## a-SiO2 with 4.1 OH/nm², reaction O-H* + O-VO(OiPr)2* → (O)2VO(OiPr)* + iPrOH (later ligand exchange; following O-H* + VO(OiPr)3 → O-VO(OiPr)2* + iPrOH; the grafted V is bonded to one O of the surface), 1.45 nm² cell
transition-state theory on ωB97M-V//r²SCAN+rVV10 results
remark: r2SCAN+rVV10 missed its lab check on barriers; one patch of a glass that a learned potential made; the products lie above the transition state
common logarithm of the reaction rate constant over the barrier (s⁻¹) at T = 100 °C: 2.6
common logarithm of the reaction rate constant over the barrier (s⁻¹) at T = 200 °C: 4.6
common logarithm of the reaction rate constant over the barrier (s⁻¹) at T = 300 °C: 5.9
common logarithm of the reaction rate constant over the barrier (s⁻¹) at T = 400 °C: 6.8